Formula, Space group, Method, Result
PaCl₅, "C2/c, #15", r2SCAN+rVV10 and r2SCAN, Fröhlich coupling constant α for electrons 12.9; mean LO phonon frequency ωLO 27 meV
NaBaBi, P-62m, r2SCAN+rVV10 and r2SCAN, Fröhlich coupling constant α for electrons 0.479; electron polaron binding energy Ep 6.9 meV; polaron mass for electrons 0.12 m_e; valence-band Fröhlich constant 0.794; polaronic binding energy of a hole 12 meV; polaron mass for holes 0.28 m_e
Li₄Ca₂MgSi₂N₆, "C2/m, #12", r²SCAN, Fröhlich coupling constant α for electrons 2.77; electron polaron binding energy Ep 154 meV; polaron mass for electrons 1.6 m_e; mean LO phonon frequency ωLO 54 meV
ReTe₂, "P-1, #2", r2SCAN+rVV10 and r2SCAN, Fröhlich coupling constant α for electrons 0.180; electron polaron binding energy Ep 3.9 meV; polaron mass for electrons 0.94 m_e; valence-band Fröhlich constant 0.145; polaronic binding energy of a hole 3.1 meV; polaron mass for holes 0.58 m_e
BaHgO2, R-3m, r²SCAN, Fröhlich coupling constant α for electrons 2.83; electron polaron binding energy Ep 101 meV; polaron mass for electrons 1.1 m_e; valence-band Fröhlich constant 4.46; polaronic binding energy of a hole 164 meV; mean LO phonon frequency ωLO 35 meV
PbPdSi(P₂O₇)₂, "P2₁/m, #11", r²SCAN, Fröhlich coupling constant α for electrons 17.5; mean LO phonon frequency ωLO 47 meV
SrCaZnAsP, "Cmc2₁, #36", r²SCAN, Fröhlich coupling constant α for electrons 0.781; electron polaron binding energy Ep 23 meV; polaron mass for electrons 0.41 m_e; valence-band Fröhlich constant 0.785; polaronic binding energy of a hole 23 meV; polaron mass for holes 0.47 m_e
demicheleite-(Cl) (BiSCl), -, r2SCAN+rVV10 and r2SCAN, Fröhlich coupling constant α for electrons 2.62; electron polaron binding energy Ep 63 meV; polaron mass for electrons 1.4 m_e; valence-band Fröhlich constant 2.46; polaronic binding energy of a hole 60 meV; polaron mass for holes 1.2 m_e